{"compound": "CoRhSe4", "space_group": "P2/m", "method": "r²SCAN+rVV10", "unscreened Drude plasma frequency ħω_p [eV]": 4.16, "lowest unscreened intraband plasma energy over electric-field directions [eV]": 3.26, "lowest plasmon frequency [eV]": 21.51, "percentage of solar radiation absorbed by an opaque slab [%]": 45, "luminous transmittance T_lum for a 10 nm thin film [%]": 26, "width of the energy range where the principal components of Re ε differ in sign [eV]": 0.00}